DFT results

We ran PBE0-D3(BJ)//ωB97X-D3(BJ) on the gas-phase dissociative electron attachment e⁻ + Ru(MeCp)2 → Ru(MeCp) + MeCp⁻ (remark: not checked against measurements) and found that its thermochemical threshold energy at 0 K is 4.28 eV. We ran r²SCAN+rVV10 on the reaction [C2H5O]* + Hf(NMe2)4 → NMe2* + [C2H5O]Hf(NMe2)3 (Hf(NMe2)4 = tetrakis(dimethylamido)hafnium) at a full inhibitor layer of ethanol (bound by EtOH + OH* → C2H5O* + H2O; 5.9 per nm²) on amorphous HfO₂ with 6.7 OH per 100 Å² of surface (1.19 nm² periodic slab model) (remark: not checked against measurements; from a constrained structure, not a true saddle; one patch of a glass that a learned potential made) and found that its transition-state energy (relative to the separated reactants) is 1.57 eV and its activation barrier (from the adsorbed state) is 2.41 eV.